Simulation summary

With mBJ, we obtain for O-site N (next to 2 Al and 1 Si) in Ga2Al2SiO8 (space group Cm, no. 8) (12.5% N substitution) a computed gap between filled and empty levels of 3.353 eV.
With LDA, we obtain for ZnCdAl4O8 (space group F-43m) an electron effective mass of 0.32 electron masses.
With PBEsol, we obtain for the (11-20) surface of TiGeCSi (space group P3m1, no. 156) (5.4 Å thin film) a mean distance to the nearest neighbour of 2.010 Å, a distance between the film's outermost nuclei of 4.636 Å and a shortest distance between two atoms of 1.810 Å.
Calculations on the (11-20) surface of GaAlAsSb (space group P3m1) (8.5 Å film) with r²SCAN+D3(BJ) yield a computed band gap of 1.44 eV.